{"compound": "baddeleyite (ZrO2)", "system": "substitutional Ru impurity at the Zr site, total spin moment of 1 μB in the -1 charge state and 0 μB in the -2 charge state", "method": "r2SCAN meta-GGA", "remark": "the host also self-traps holes; such values missed their lab check", "emission width at 0 K (hole capture at charge -2) [eV]": 0.49}
{"compound": "alpha-Al2O3", "space_group": "R-3c", "system": "interstitial Au, net spin 1 μB at charge +2 and 0 μB at charge +1", "method": "r2SCAN meta-GGA", "remark": "the same atoms are lower as another defect; it has rearranged away from the named sites; such values missed their lab check", "emission width at 0 K (electron capture at charge +2) [eV]": 0.59, "emission width at 0 K (hole capture at charge +1) [eV]": 0.53}